Simulation summary

Within HSE06, V_O with 2 N substituting for 2 adjacent O, near the amorphous HfO₂/amorphous In₂O₃ interface (2.4 angstroms inside the In₂O₃ (amorphous) from interface 1) (remark: one site in one model; shallow levels aren't counted; the defect moves or rebonds away from this site; a more oxidized form may be more stable) is found to have a stable charge state at the a-In₂O₃ VBM of 6 e and an equilibrium defect charge in the n-type limit, EF = EC of amorphous In₂O₃ of 5 e.

Within LAK on r2SCAN geometries, an O atom (bonded to 3 In and 1 Ga at 1.91 to 2.30 Å) in amorphous InGaO_x (In/Ga = 2/1) (sample 5, generated by quenching, no defect introduced) (remark: such values missed their lab check; a learned potential made the glass) is found to have a nuclear quadrupole coupling constant C_Q of ¹⁷O of -3.53 MHz.

An O atom (bonded to 2 Ga and 1 Zn at 1.83 to 2.00 Å) (the higher in coupling of 2 such) in amorphous GaZnO_x (Ga/Zn = 5/1) (sample 5, generated by quenching, no defect introduced) was studied in LAK on r2SCAN geometries (remark: such values missed their lab check; a learned potential made the glass), where its nuclear quadrupole coupling constant C_Q of ¹⁷O equals 5.88 MHz.

A S–O defect pair (SC–OC) in C in Fd3̄m (charge +2, atom: C with 3 C at 1.51 to 1.54 Å and 1 O at 1.52 Å, 1.5 Å from the defect) was studied in PBEsol ΔSCF on r2SCAN geometries (remark: such values missed their lab check; one k-point can split like atoms by about 0.3 eV), where its C 1s BE shift vs. pristine crystal equals 3.42 eV.

Within LAK on r2SCAN geometries, an O atom (bonded to 1 In and 3 Zn; 3.12 Å from the defect) at an O vacancy with one H 3.4 Å away (charge -1; as H on metal; the missing O was bonded to 1 Ga and 2 Zn; the metals nearest to the vacant site are Zn at 1.6 Å, Zn at 1.7 Å, Zn at 2.1 Å, Zn at 2.2 Å and Zn at 3.3 Å) in a-InGaZnO (In:Ga:Zn = 1:1:4) (remark: such values missed their lab check; a learned potential made the glass; it may ionize in a larger cell; metals trap two of the electrons, and in HSE06 such forms are almost never as stable as charge +1; includes a lasting rearrangement of the glass) is found to have a nuclear quadrupole coupling constant C_Q of ¹⁷O of -2.49 MHz.

Within r2SCAN+rVV10, Hf₀.₅Zr₀.₅O₂ + 12.5 at.% Al (cation basis), orthorhombic Pbca, antipolar, with 3.12% of O sites empty to balance the dopant charge (lattice-matched to the polar phase's (111) plane under 0% biaxial strain, own minimum-energy orientation, cation disorder from a single Hf₁₄Zr₁₄Al₄O₆₂ SQS) is found to have a mean Bader charge on Al atoms of 2.59 e, a mean Bader charge on Hf atoms of 2.72 e, a mean Bader charge on Zr atoms of 2.68 e and a mean Bader charge on O atoms of -1.39 e.

Within r2SCAN, a H–B defect pair (Hᵢ–B_In) in indium phosphide (InP) (charge -1, C3v symmetry, local vibrational mode: the 4th highest of 7 found about its light atoms) (remark: the defect has a further local mode, which wasn't calculated) is found to have a fraction of the mode's kinetic energy localized on the defect's B atom of 0.65, a maximum kinetic energy distribution (KED) fraction among the 3 phosphorus atoms 2.07 Å from the defect's boron of 0.10, a 2nd highest kinetic energy distribution (KED) fraction among the 3 phosphorus atoms 2.07 Å from the defect's boron of 0.10, a fraction of the mode's kinetic energy on a P atom 2.07 Å from the defect's B atom (3rd largest fraction among 3 such atoms) of 0.09, a fraction of the mode's kinetic energy localized on the defect's H atom of 0.05 and an angle of the mode eigenvector to a ⟨111⟩ axis at the defect's boron atom of 0 degrees.

An ordered alloy formed by replacing 1 out of every 16 Ge atoms with C in Ge in Fd3̄m (neutral Ge₁₅C supercell, space group F4̄3m, (111)[112̄] shear, all other stress components relaxed) was studied in r2SCAN, where its E_strain at shear strain γ = 21% equals 105.0 meV atom⁻¹, its E_strain at shear strain γ = 24.5% equals 133.6 meV atom⁻¹, its E_strain at shear strain γ = 28% equals 162.7 meV atom⁻¹, its E_strain at shear strain γ = 31.5% equals 191.6 meV atom⁻¹ and its E_strain at shear strain γ = 35% equals 219.5 meV atom⁻¹.

Within r2SCAN+rVV10, the ligand transfer F* + Si(CH3)4 → CH3* + SiF(CH3)3, which hands CH3 to a top Ga atom (originally bonded to 3 N and 3 F) on GaN(0001), with three F for every four top Ga atoms (1.40 nm² cell) (remark: the polar slab has an unscreened field) is found to have a ZPVE correction to the activation barrier from the adsorbed state of -0.01 eV, a ZPVE correction to the saddle-point energy relative to isolated reactants of 0.01 eV and a zero-point energy correction to the pre-reaction adsorption energy of 0.02 eV.

Within HSE06 on r2SCAN geometries, an O atom (bonded to 1 In, 1 Ga and 1 Zn; 2.90 Å from the defect) at an O vacancy with one H 2.8 Å away (charge -1; as H on metal; the missing O was bonded to 2 Ga and 2 Zn; the metals nearest to the vacant site are Ga at 1.5 Å, Ga at 1.6 Å, Zn at 2.5 Å, Zn at 2.8 Å and Ga at 3.6 Å) in low-density amorphous InGaZnO₄ (5.24 g/cm³) (remark: such values missed their lab check; a learned potential made the glass; metals trap two of the electrons, and in HSE06 such forms are almost never as stable as charge +1) is found to have a nuclear quadrupole coupling constant C_Q of ¹⁷O of 4.23 MHz.

Br trapped at a vacancy of Al in TiAlN2 in I41/amd (Br next to 6 N and 3 Ti and 1 Al, one Ti atom moved from its own site to a site of Al) was studied in r2SCAN, where its partial charge on bromine from Bader analysis equals -0.26 e and its Bader atomic volume of bromine equals 15.0 Å³.

The band of the Si-O stretch of OH bonded to Hf and Si (one mode per cell) at the reacting site before the step (O)2HfCl2* + H2O → (O)2HfCl(OH)* + HCl (earlier: HfCl4 binds at O-H and loses Cl as HCl, then the grafted group loses Cl as HCl to another O-H) on amorphous SiO₂ with 4.1 OH/nm² (cell area 1.5 nm²) was studied in rev-vdW-DF2 (remark: such values missed their lab check in r2SCAN+rVV10; one small patch, and a learned potential made the glass), where its harmonic normal-mode frequency equals 780 cm⁻¹.

The band of the O-H stretch of weakly hydrogen-bonded OH bonded to two Zr (one mode per cell) at the reacting site after the step O-H* + MoO2Cl2 → O-MoO2Cl* + HCl on hydroxylated (001) surface of monoclinic ZrO₂ with 7.5 bridging OH groups per nm² (cell area 1.1 nm²) was studied in rev-vdW-DF2 (remark: such values missed their lab check in r2SCAN+rVV10; the product may have lower forms), where its harmonic normal-mode frequency equals 3579 cm⁻¹.

Within G0W0@ωB97X-D3(BJ)//ωB97X-D3(BJ), gaseous Ru(C4H6) (name: (butadiene)ruthenium) (remark: not checked against measurements) is found to have an electron binding energy of occupied level 7, numbered downward from the highest with degenerate levels taken together of 13.0 eV, an electron binding energy of occupied level 8, numbered downward from the highest with degenerate levels taken together of 13.6 eV, an electron binding energy of occupied level 9, numbered downward from the highest with degenerate levels taken together of 14.6 eV, an electron binding energy of occupied level 10, numbered downward from the highest with degenerate levels taken together of 16.4 eV, an electron binding energy of occupied level 11, numbered downward from the highest with degenerate levels taken together of 17.4 eV and an electron binding energy of occupied level 12, numbered downward from the highest with degenerate levels taken together of 20.2 eV.

Within LAK on r2SCAN geometries, a Ga atom (bonded to 5 O; 2.96 Å from the defect) at interstitial H (charge +1; as a hydroxyl; nearest metals In at 2.4 Å, Zn at 2.6 Å, In at 2.6 Å, In at 2.9 Å and Ga at 3.0 Å) in a-InGaZnO (In:Ga:Zn = 3:1:1) (remark: such values missed their lab check; a learned potential made the glass) is found to have a gallium-71 quadrupolar coupling C_Q of -13.5 MHz.

a parallel bilayer of CdI2-type ZnBr2 on ZrSe2 in AbC AbC stacking (sites lettered from the bottom, anions in capitals, strained to a common lattice) was studied in rev-vdW-DF2 with spin-orbit coupling (remark: not checked against measurements), where its valence band edge Ev at the zone centre relative to the vacuum above the top surface equals -5.459 eV, its VBM weight on layer 1 from the bottom equals 100 %, its VBM weight on layer 2 from the bottom equals 0.00 %, its CBM at M vs. vacuum (top surface) equals -5.241 eV, its contribution of layer 1 from the bottom to the conduction band minimum equals 99 % and its contribution of layer 2 from the bottom to the conduction band minimum equals 1 %.

Within r2SCAN, Reᵢ diffusion in nickel silicide (Ni₂Si) in Pnma (lattice constants ordered as b < a < c) is found to have a Bader atomic charge of rhenium in the transition-state configuration of -0.46 e, a magnetic moment of Re at the transition state of 0 μ_B, a relaxation volume at the saddle point of 27.2 Å³, a shortest Re–Ni separation in the transition-state geometry of 2.25 Å and a shortest Re–Si separation in the transition-state geometry of 2.26 Å.

Within r2SCAN+rVV10, a surface O atom (bonded to 2 Hf, and to Hf of the adsorbate; 0.5 Å below the adsorbate-free surface's top heavy atom; one of 3 alike) beside the adsorbed product of the step O-H* + O-HfCl3* → (O)2HfCl2* + HCl (earlier: HfCl4 binds at O-H and loses Cl as HCl) on hydroxylated monoclinic HfO2(001), with 7.6 bridging OH per nm² (coverage 0.95 per nm²) (remark: the product may have lower forms) is found to have a shortest O–Hf bond length of 2.12 Å, a length of the longest oxygen–hafnium bond of 2.17 Å and a surface–adsorbate O–Hf bond length of 2.01 Å.

A C atom (bonded to N and 3 C) of intact adsorbed Ta(NtBu)(NEt2)3 on bare α-Al2O3(0001) (coverage 0.73 per nm²) was studied in HSE06 ΔSCF on r2SCAN+rVV10 geometries (remark: not checked against measurements; partly dissociated, with a bond stretched by over 18%), where its core-level C 1s binding-energy shift (relative to C bonded to N and 3 C in gaseous Ta(NtBu)(NEt2)3) equals 0.69 eV.

Si on C's site near the interface of SiO2 on 4H-SiC(11-20) (0.5 Å into the 4H-SiC from interface 1, at a site bonded to 4 Si) was studied in r2SCAN (remark: one site in one model; includes a wider rearrangement of the stack; involves a charge that breaks a bond of the interface's own; the same calculation in HSE06 missed its lab check), where its effective Hubbard correlation energy U of the defect at charge +1 equals 0.43 eV, its effective Hubbard correlation energy U of the defect at charge 0 equals 1.77 eV and its effective Hubbard correlation energy U of the defect at charge -1 equals 0.10 eV.

InAlP2 (P-4m2) with Sn on 3.12% of the In sites (3.4×10²⁰ cm⁻³) (ordered alloy, periodic array of neutral dopants, at the undoped r2SCAN lattice, no spin-orbit coupling) was studied in TASK on r2SCAN geometries (remark: not checked against measurements; its carriers are neither clearly free nor bound), where its valence-band shift ΔEv relative to the undoped crystal, aligned at the host cores equals -0.014 eV, its unfolded weight at the valence band edge Ev equals 99 %, its Sn contribution to the valence band maximum equals 0.2 %, its VBM exchange splitting ΔEex (minority − majority) equals 0.003 eV, its shift of the conduction band minimum on doping, referenced to the host atomic cores equals -0.039 eV and its Bloch character retained by the conduction band edge equals 98 %.

An O atom (bonded to 2 Si at 1.61 to 1.63 Å with an angle of 160°; 3.5 Å from the defect's centre; 2.8 Å into the amorphous SiO2 from the interface) at a Si dangling bond (backed by two O and one Si) with added SH (charge 0; 2.1 Å into the amorphous SiO2 from the interface) in a stack of SiO₂/Si(110) interface was studied in PBEsol ΔSCF on HSE06 geometries (remark: atoms' shifts narrowly missed their lab check; one small model of the interface), where its ΔBE (O 1s, same atom, with defect minus without) equals 0.16 eV, its initial-state part of the defect-induced O 1s BE shift (same atom, with vs. without the defect) equals 0.27 eV and its final-state relaxation contribution to the O 1s BE shift vs. the same atom with no defect equals -0.11 eV.

Within LAK on r2SCAN geometries, an O atom (bonded to 1 In and 3 Ga; to 3 Ga without the defect; 2.43 Å from the defect) at interstitial H (charge -1; as H on metal; nearest metals Ga at 1.7 Å, In at 2.1 Å, Ga at 2.5 Å, Ga at 3.1 Å and Ga at 3.4 Å) in amorphous InGaO_x (In/Ga = 1/2) (remark: such values missed their lab check; a learned potential made the glass; usually not the lowest form at this charge) is found to have a nuclear quadrupole coupling constant C_Q of ¹⁷O of 2.88 MHz.

gaseous SbCl2(NEt2) (name: dichloro(diethylamido)antimony) was studied in G0W0@ωB97X-D3(BJ)//ωB97X-D3(BJ) (remark: not checked against measurements), where its electron binding energy of occupied level 8, numbered downward from the highest with degenerate levels taken together equals 13.2 eV, its electron binding energy of occupied level 9, numbered downward from the highest with degenerate levels taken together equals 13.3 eV, its electron binding energy of occupied level 10, numbered downward from the highest with degenerate levels taken together equals 13.8 eV, its electron binding energy of occupied level 11, numbered downward from the highest with degenerate levels taken together equals 14.5 eV, its electron binding energy of occupied level 12, numbered downward from the highest with degenerate levels taken together equals 14.6 eV and its electron binding energy of occupied level 13, numbered downward from the highest with degenerate levels taken together equals 14.9 eV.

the surface reaction CH₃C(C)NH_ads → CH₃CNH_ads + C_ads over Pt(111) was studied in harmonic transition-state theory on optB88-vdW//rev-vdW-DF2 (remark: the same calculation in rev-vdW-DF2 missed its lab check on barriers), where its log10 of the forward rate constant in s⁻¹ at 200 °C equals 2.1, its log10 of the forward rate constant in s⁻¹ at 300 °C equals 4.0, its log10 of the forward rate constant in s⁻¹ at 400 °C equals 5.3 and its log10(k_rev/s⁻¹) at 300 °C, per site at unit coverages equals 2.8.

As on Te's site next to interstitial H in zinc-blende CdTe in F-43m (in its lowest form at each charge) was studied in r2SCAN (remark: not checked against measurements), where its relaxation volume ΔV_rel of the 0 charge state equals 0.8 Å³, its strain derivative of the formation energy in charge state 0 under tensile biaxial strain in the (001) plane equals -1 meV/%, its strain derivative of the defect formation energy for uniaxial stress along [110] (tensile strain positive), charge state 0, minimum over defect orientations equals -2 meV/% and its maximum ∂E_form/∂ε over orientations, uniaxial tension along [110] with lateral relaxation, charge state 0 equals 1 meV/%.

An O atom (bonded to C, and to 3 Mo of the surface) of intact adsorbed Ru(acac)3 on pristine Mo(110) (adsorption density 0.65 nm⁻²) was studied in r2SCAN ΔSCF on r2SCAN+rVV10 geometries (remark: its lab check passed, but had no case like this; partly dissociated, with a bond stretched by over 18%; at best metastable, as a reacted form is lower), where its BE(O 1s) relative to the Fermi edge with single-line experimental calibration equals 532.02 eV.

A Si–N defect pair (SiGe–NO) in tetragonal GeO₂ (charge 0, spin 1/2, about C2v symmetry, nucleus: O with 3 Ge at 1.87 to 1.92 Å, 2.72 Å from the atom with the most spin, mean of 4 alike) was studied in r2SCAN on HSE06 geometries (remark: in a test radical the isotropic part was over 25% off the all-electron value), where its isotropic ¹⁷O hyperfine constant A_iso equals -6.47 MHz and its anisotropic part b of the ¹⁷O hyperfine interaction (A∥ = a_iso + 2b) equals -3.43 MHz.

The ligand transfer F* + GaCl3 → Cl* + GaFCl2, which hands Cl to a top In atom (originally bonded to 3 O and 3 F) on fluorinated bixbyite In2O3(111), with 3.4 F per nm² (1.78 nm² cell) was studied in r2SCAN+rVV10, where its chlorine-indium distance in the transition-state geometry, for the bond that forms equals 4.11 Å, its gallium-fluorine distance in the transition-state geometry, for the bond that forms equals 1.93 Å, its r(Ga-Cl) at the TS, bond broken equals 2.37 Å and its ω_imag at the TS, lower bound on its absolute value equals 31 cm⁻¹.

Within LAK ΔSCF on r2SCAN geometries, a Zn atom (neighbours O at 1.82, 1.88 and 1.94 Å; nearest metal Ga at 2.72 Å; 3.38 Å from the defect) at an O vacancy (charge +2; the missing O was bonded to 1 In, 1 Ga and 2 Zn; nearest metals Ga at 2.5 Å, In at 2.6 Å, Zn at 2.6 Å, Zn at 3.4 Å and Ga at 3.5 Å) in amorphous In-Ga-Zn oxide (In:Ga:Zn = 1:2:1) (remark: not checked against measurements; a learned potential made the glass; without the cell's charged background, about 0.2 eV higher per unit of positive charge) is found to have an EB(Zn 2p) − ⟨EB(Zn 2p, defect-free film)⟩ of 1.10 eV.

Within r2SCAN+rVV10, the band of the umbrella of CH3 bonded to N (mixed with the antisymmetric deformation of CH3 bonded to N; 3 modes per cell) at the reacting site before the step NMe2* + H* → HNMe2 (earlier: HNMe2 dissociates at a bond to H) on bare Ir(111) surface (cell area 1.0 nm²) is found to have a proportion of the band due to the named motion of 67 %.

An In atom (bonded to 5 O; to 6 O without the defect; 2.16 Å from the defect) at an O vacancy holding one H (charge -1; as H on metal; the missing O was bonded to 2 In, 1 Ga and 1 Zn; nearest metals Zn at 2.0 Å, In at 2.2 Å, In at 2.3 Å, Ga at 2.5 Å and Ga at 3.3 Å) in a-InGaZnO (In:Ga:Zn = 4:1:1) was studied in HSE06 on r2SCAN geometries (remark: such values missed their lab check, which had only other elements; a learned potential made the glass; it may ionize in a larger cell; metals trap two of the electrons, and in HSE06 such forms are almost never as stable as charge +1), where its ¹¹⁵In nuclear quadrupole coupling constant (C_Q) equals -111 MHz.